DFT results

Task: estimate the DFT (LDA) result for monoclinic MgCaO4 (P2_1/c, #14) (remark: doubtful: it includes the strain energy of another functional's geometry).
Answer: enthalpy of formation -2.13 eV atom⁻¹